Computed values

electron-attachment-induced cleavage of vapor-phase IrOBr3 into neutral IrBr3 and the atomic oxygen anion by ωB97M-V//ωB97X-D3(BJ) (remark: not checked against measurements; unsure, as CCSD(T) disagrees) -> 0 K thermochemical threshold energy 2.33 eV
reactant complex of the gas-phase abstraction Ru(C6H6)(chd) + CH3 → Ru(cyclo[CH2CHCHCHCHCH])(C6H6) + CH4, doublet; chd: 1,3-cyclohexadiene by r2SCAN-D4//ωB97X-D3(BJ) (remark: not checked against measurements) -> relative enthalpy ΔH at 298 K (isolated reactants taken as zero) -2.8 kJ/mol
the gas-phase silylation Si(CH3)3(N(CH3)2) + SiH4 → CH3N(CH3)Si(CH3)2SiH3 + CH4 by ωB97M-V//ωB97X-D3(BJ) -> κ_Eck at 100 °C for the highest-lying TS 2.1, κ_Eck at 200 °C for the highest-lying TS 1.6, κ_Eck at 300 °C for the highest-lying TS 1.3, κ_Eck at 400 °C for the highest-lying TS 1.2
gas-phase reaction TiCl3(NMe2) → TiCl3 + NMe2 by PBE0-D3(BJ) -> Ti-N bond length to the leaving ligand in the reactant 1.826 Å, Σ(Wiberg-Mayer bond orders) to the leaving ligand 1.20, relaxed bond stiffness (inverse compliance) of the bond being cleaved 391 N/m, total Bader charge of the departing ligand in the reactant complex -0.31 e, vertical bond dissociation energy, electronic energy only 327 kJ/mol